Calculated properties

With SevenNet-l3i5 (machine-learned potential), we obtain for Mg4Ca3 (I4/mmm, No. 139) a lowest zone-center optical phonon frequency (negative if imaginary) of 61.16 1/cm.
Calculations on the (10-10) surface of Rh2NiIn3 (P-3m1) (11.6 Å film) with GGA-PBEsol yield an E_vac − E_F of 4.4 eV.
Calculations on Ni2YbSi2(100) surface (I4/mmm, No. 139) (t_film = 5.8 Å) with r2SCAN+SOC (remark: doubtful: it includes the strain energy of another functional's geometry) yield a surface energy γ of 1.8 J/m^2.
Calculations on a Hg-on-Ga substitution in GaTi4SiC2 (P-6m2, No. 187) (1 out of 4) with GGA-PBEsol yield a substitution energy of 0.7 eV.